Simulation summary

With r2SCANh, we obtain for Sn7VO16 (R-3) a computed band-gap energy of 2.47 eV.

With r2SCAN+rVV10, we obtain for Cu2CdGeTe2Se2 (C2) a G of 23 GPa and an elastic modulus (E) of 62 GPa.

In the lab, FeSi (P213) shows a formation enthalpy of -18.38 kcal/mol (298 K). Calculations on FeSi (Pm-3m) with DFT (r2SCAN) yield an E_form of -0.27 eV/atom.

Calculations on the (11-20) surface of Mg3TeO6 (R-3) with HSE06, as a correction to r2SCAN+rVV10 (remark: about 0.6 eV more on a face of like energy) yield an ionisation energy calculated with HSE06 of 6.89 eV and a HSE06 electron affinity of the most stable surface of 1.66 eV.

Calculations on Rb2Mg2S3 (C2/m) with DFT (r2SCAN) yield a magnetic moment of 0.00 μ_B/atom.

Calculations on Ba5CrN5 (C2/m) with DFT (r2SCAN) yield a K_0 of 36 GPa.

Calculations on rutile SnO2 (P4_2/mnm) (gap: G0W0, wavelength: 589, thickness: 500) with r2SCAN with independent particles and G0W0's gap, where absorption reaches 1 per μm (remark: 0.78 eV above the gap) yield a threshold energy hν for an absorption coefficient of 1 per micron of 4.09 eV.

With r2SCAN+rVV10, we obtain for Nd2PdSb4 (P-4m2) a K_0 of 72 GPa.

Calculations on a (021)-oriented surface of Cs3PrO3 (C2/m) with DFT (r2SCAN) (remark: 4f levels left out) yield an ionization energy of 2.40 eV.

With HSE06 fit to orders, Monte Carlo, we obtain for MgMn2SnO6 (R3) (transition: Curie) a T_C (HSE06, energy mapping) of 107 K.

Calculations on MgSc2Zr4O12 (P-1) with DFT (r2SCAN) yield an E_form of -3.67 eV/atom.

With r2SCAN+rVV10, we obtain for CaAl2Si2-type BaMg2As2 a density of 4.17 g/cm3, a ΔE vs. competing phases of -127 meV/atom and a cohesive energy of 3.55 eV/atom.

With DFT (r2SCAN), we obtain for AlSbO4 (C2/m) a cell volume per atom of 11.8 Å³ per atom.

Calculations on Bi4O4Se3 (P4/mmm) with hybrid DFT (HSE06) yield a computed band-gap energy of 0.75 eV.

With DFT (r2SCAN), we obtain for LaIr3Ge2 (Imma) a magnetic moment of 0.00 μ_B/atom.

Calculations on Sc8CoNi2 (C2/m) with r2SCAN+rVV10 yield a G of 33 GPa and an elastic modulus (E) of 87 GPa.